[r2SCAN] amorphous InGaZnO4 of low density (5.53 g/cm³), In atom (bonded to 5 O; 3.64 Å from the defect) at interstitial H (charge +1; as a hydroxyl; nearest metals Ga at 2.3 Å, Zn at 2.6 Å, Zn at 2.9 Å, Zn at 3.6 Å and Zn at 3.6 Å) (remark: not checked against measurements; a learned potential made the glass; includes a lasting rearrangement of the glass; without the cell's charged background, about 0.2 eV higher per unit of positive charge; with the core hole its sign may differ): initial-state chemical shift of the In 1s binding energy from its mean in the defect-free film = -0.19 eV, initial-state In 1s core-level shift (CLS) from the same atom's binding energy in the pristine structure = -0.05 eV